Simulation summary

wurtzite ZnO (P63mc), Ag on Zn's site next to interstitial H, in its lowest form at each charge by r²SCAN (remark: not checked against measurements) => lowest principal value of the force dipole tensor at defect charge q = 0 (positive when it dilates the crystal) 11.3 eV, median of the three elastic dipole tensor eigenvalues for the defect with charge 0 (positive when the crystal tends to expand) 11.4 eV, maximum eigenvalue of the elastic dipole tensor Pij for q = 0 (positive = expansive) 11.8 eV
rutile tin(IV) oxide (No. 136), P-on-O substitution (P_O), net spin 1 μB at charge +4 and 0 μB at charge +3 by HISS (remark: it has rearranged away from the named sites; one charge is never the lowest (negative U); the same atoms are lower as another defect; an unsure charge correction; such barriers missed their lab check, and real ones can be far lower) => classical hole capture barrier at charge +3 from the configuration coordinate diagram 1.78 eV
bare Ni(111), ordered monolayer of the phosphonic acid C11H23O3P (R-PO(OH)2 → RPO3H* + ½ H2, R = undec-10-enyl), 3.21 molecules per nm², 1 per cell by rev-vdW-DF2 (remark: this kind of calculation missed its lab check) => SAM thickness (uncoated surface's top atom to molecules' top atom, H atoms excluded) 10.7 Å
platinum at the Σ5 (210)[001] symmetric tilt grain boundary in bcc molybdenum, one solute atom per 0.89 nm² by r²SCAN (remark: only its sign was checked against measurements; the fracture surfaces are metastable) => free-surface minus interface segregation energy per solute atom (Rice-Wang, negative = embrittling), with the most stable site on either fracture surface -0.69 eV, Δ(2γ_int), solute at its most stable site on either fracture surface -0.12 J/m^2
the reaction W(CH3)6* + H* → W(CH3)5* + CH4* on Si-terminated tetragonal WSi2(112) precovered with 7.2 H per nm², 1.24 nm² cell by harmonic transition-state theory on r²SCAN+rVV10//rev-vdW-DF2 (remark: the same calculation in rev-vdW-DF2 missed its lab check on clean surfaces' barriers; the layer rearranges into a higher form than its reference, and a lower one may exist; may be too fast, as any rise to the separated fragments isn't counted) => common logarithm of the rate constant of the forward reaction in s⁻¹ per site, at 200 °C and unit coverages 7.2, common logarithm of the rate constant of the forward reaction in s⁻¹ per site, at 300 °C and unit coverages 8.1, common logarithm of the rate constant of the forward reaction in s⁻¹ per site, at 400 °C and unit coverages 8.7
amorphous Ga-Zn oxide (Ga:Zn = 5:1), O atom (bonded to 2 Ga and 1 Zn; 2.89 Å from the defect) at interstitial H (charge +1; as a hydroxyl; nearest metals Ga at 2.3 Å, Ga at 2.8 Å, Ga at 2.9 Å, Zn at 2.9 Å and Ga at 3.1 Å) by HSE06 on r²SCAN geometries (remark: such values missed their lab check; a learned potential made the glass) => ¹⁷O quadrupole coupling C_Q (eQV_zz/h) -3.16 MHz
near-interface C_Si defect in SiO2/4H-SiC(11-20), 0.9 Å into the 4H-SiC from interface 1 by HSE (remark: one site in one model; this method missed its lab check) => 0/-1 trap level above the valence band edge of 4H-SiC 3.10 eV
alpha-quartz silicon(IV) oxide, defect pair of the Cu interstitial and a Ge-on-Si substitution (Cu_i–Ge_Si), charge +2, spin 1/2, about C1 symmetry, nucleus: Ge with 4 O at 1.68 to 1.81 Å, part of the defect, 2.84 Å from the atom with the most spin by r²SCAN on HSE06 geometries (remark: the isotropic part lacks core polarization) => ⁷³Ge Fermi contact hyperfine interaction 2.50 MHz, ⁷³Ge axial hyperfine parameter b (defined by A∥ = a + 2b) 0.06 MHz
wz-GaN:Be,Hf with 25% Be and 25% Hf as percentages of all cation sites, stress-free, one quasi-random Ga24Be12Hf12N48 cell, uniform polarization reversal through the layered hexagonal structure by r²SCAN+rVV10 (remark: not checked against measurements) => energy barrier for polarization reversal 220.3 meV per formula unit, E_reversed − E_initial (dopants fixed in place) 14.5 meV per formula unit, Ps along c (ΔP/2) 109.4 μC cm⁻²
gas-phase electron-impact dissociative ionization La(NCO)3 + e⁻ → NCO⁺ + La(NCO)2 + 2e⁻ by B2GP-PLYP-D3(BJ)//ωB97X-D3(BJ) (remark: not checked against measurements) => 0 K thermochemical threshold energy 17.03 eV
a-InGaZnO (In:Ga:Zn = 1:3:6), In atom (bonded to 5 O; to 6 O without the defect; 2.48 Å from the defect) at an O vacancy (charge 0; the missing O was bonded to 3 In and 1 Zn; nearest metals In at 2.0 Å, Zn at 2.4 Å, In at 2.5 Å, In at 2.5 Å and In at 3.0 Å) by HSE06 on r²SCAN geometries (remark: such values missed their lab check, which had only other elements; a learned potential made the glass; it may ionize in a larger cell; the sign means little, as η is near 1) => ¹¹⁵In quadrupolar coupling constant C_Q -177 MHz
orthorhombic rhodium monosilicide (No. 62), interstitial Br diffusion, at rest Br takes a site of Si and pushes that atom out, in the fastest direction, along [010], under 1 bar of Br2, as if the solution stayed dilute and no compound formed by r²SCAN + harmonic transition-state theory (remark: not checked against measurements; the lowest interstitial has a host atom off its site, which may take a high barrier to reach; the small cell strains the interstitial, raising its energy; the small cell strains the saddle, raising its energy; a lower path may have been missed) => log₁₀[Φ/(atoms m⁻¹ s⁻¹)] at 100 °C -87.4, log₁₀[Φ/(atoms m⁻¹ s⁻¹)] at 400 °C -40.7, log₁₀[Φ/(atoms m⁻¹ s⁻¹)] at 800 °C -18.9
a-InGaO (In:Ga = 1:2), In atom (bonded to 6 O; to 5 O without the defect; 3.37 Å from the defect) at an O vacancy (charge +2; the missing O was bonded to 3 Ga; nearest metals Ga at 2.1 Å, Ga at 2.4 Å, Ga at 2.5 Å, In at 3.2 Å and Ga at 3.3 Å) by r²SCAN (remark: not checked against measurements; a learned potential made the glass; without the cell's charged background, about 0.2 eV higher per unit of positive charge; with the core hole its sign may differ) => In 1s BE shift (initial state only) vs. mean In BE of the defect-free film -0.29 eV, In 1s BE shift (initial state only, same atom, defective minus pristine) 0.04 eV
a-GaZnO (Ga:Zn = 1:1), Ga atom (with a share of the trapped electrons; neighbours O at 1.88, 1.90 and 1.99 Å; nearest metal Zn at 2.34 Å; 4.6 Å from the defect) at interstitial H (charge -1; as a hydroxyl; nearest metals Zn at 2.5 Å, Zn at 2.6 Å, Zn at 3.0 Å, Ga at 3.0 Å and Zn at 3.2 Å) by HSE06 on r²SCAN geometries (remark: such values missed their lab check; a learned potential made the glass; metals trap two of the electrons) => ⁷¹Ga NMR quadrupolar coupling parameter C_Q -34.0 MHz, quadrupolar asymmetry 0.51
β-Ga2O3 (C2/m), Pd on Ga's site, charge 0, spin 1/2, on the Ga site with 6 O at a mean 2.00 Å, about C1 symmetry, nucleus: Pd with 6 O at 2.00 to 2.23 Å, part of the defect and with the most spin by PBEsol on HSE06 geometries => ∫(ρ↑ − ρ↓) dV over the atom's Voronoi cell 0.563 electrons
homogeneous gas reaction ZrCl4 + SiHCl → Zr(SiHCl2)Cl3 (bond insertion) by ωB97X-D3(BJ) (remark: the bond is only partly broken in the product) => reaction entropy ΔSr (298 K, 1 bar) -150.1 J/(mol K), zero-point energy correction to the reaction enthalpy 9.4 kJ/mol
HCHO(a) → HCO(a) + H(a) on Ir(111) precovered with 1.9 hexafluoroacetylacetonato ligands/nm², 1.61 nm² cell, hfac: hexafluoroacetylacetonate by optB88-vdW//rev-vdW-DF2 (remark: the same calculation in rev-vdW-DF2 missed its lab check on clean surfaces' barriers; the saddle is mainly another motion than the bond's breaking) => activation energy from the adsorbed reactant 0.31 eV, reverse activation barrier from the separately adsorbed products 0.85 eV
the reaction CH3OH* → CH3* + OH* on Ru(0001) precovered with 2.0 CH2CHCHCH2 per nm², 1.02 nm² cell by rev-vdW-DF2 (remark: this method missed its lab check on clean surfaces' barriers; a structure isn't fully relaxed; a lower path, on which other bonds change too, may exist) => activation energy from the adsorbed reactant 1.37 eV, reverse activation barrier from the separately adsorbed products 2.21 eV, apparent activation energy relative to the gas-phase reactant 0.80 eV
cubic carbon (No. 227), defect pair of a C interstitial and a substitutional Ge dopant (C_i–Ge_C), charge +1, C1 but nearly Cs symmetry, local vibrational mode: the 2nd highest of 3 found about its light atoms by HSE06 at r²SCAN's lattice => vibrational frequency in the harmonic approximation 1675 cm^-1
monoclinic HfO2 (P21/c), Nb on Hf's site next to interstitial H, charge +1, spin 1/2, about C1 symmetry, nucleus: O with 1 Nb at 2.09 Å and 3 Hf at 2.15 to 2.25 Å, 2.09 Å from the atom with the most spin by HSE => isotropic ¹⁷O hyperfine constant A_iso -0.53 MHz, ¹⁷O anisotropic hfi parameter (A∥ − a)/2 -6.47 MHz, ¹⁷O nuclear quadrupole coupling e²Qq/h -1.27 MHz, η_EFG 0.80, ∫(ρ↑ − ρ↓) dV over the atom's Voronoi cell 0.048 electrons, p-projected spin magnetization within the atom's PAW sphere 0.018 electrons
N-decorated regular Si-Si bond near the Si4O5N2/Si(001) interface, 0.1 Å into the amorphous Si4O5N2 from interface 2 by HSE (remark: one site in one model; the defect moves or rebonds away from this site) => total spin moment in charge state -1 0.00 Bohr magnetons, shortest interatomic distance from the N atom to a bonded neighbour, Si, charge state -1 1.719 Å, intrinsic atomic orbital (IAO) partial charge of N in charge state -1 -1.08 e
acetylacetone (enol) adsorbed on bare tetragonal SrTiO3(001), SrO-ended, coverage 0.83 per nm², intact by RPBE-D3//r²SCAN+rVV10 (remark: the real surface's reconstruction is left out; at best metastable, as a reacted form is lower in r2SCAN+rVV10; a bond of the surface opens) => binding energy to the surface (negative if bound) -1.59 eV
zinc-blende Si0.5Ge0.5 (No. 216), defect pair of a vacant Si site and a Sn-on-Ge substitution (Vac_Si–Sn_Ge), an ordered alloy, in its lowest form at each charge by DD-r²SCAN (remark: not checked against measurements) => lowest principal value of the elastic dipole tensor for q = -1, EF = E_VBM (positive = expansive) -18.9 eV, P2 (principal elastic dipole components ordered P1 ≤ P2 ≤ P3, positive = expansive), q = -1, EF = E_VBM -1.8 eV, maximum principal elastic dipole, charge -1, EF − E_VBM = 0 (positive for expansion) 2.6 eV
amorphous In-Ga oxide (In:Ga = 2:1), In atom (bonded to 7 O; to 6 O without the defect; 3.81 Å from the defect) at interstitial H (charge +1; as a hydroxyl; nearest metals Ga at 2.5 Å, In at 2.7 Å, In at 2.8 Å, Ga at 3.1 Å and In at 3.1 Å) by LAK on r²SCAN geometries (remark: such values missed their lab check, which had only other elements; a learned potential made the glass; includes a lasting rearrangement of the glass) => ¹¹⁵In quadrupolar coupling constant C_Q 146 MHz